compound	symmetry	functional	calculated widest DOS gap near the Fermi level E_F [eV]	calculated energy of the lowest unoccupied state relative to the highest occupied state [eV]
In3GaAl4As8	Pm	DFT (PBEsol)	0.680	0.680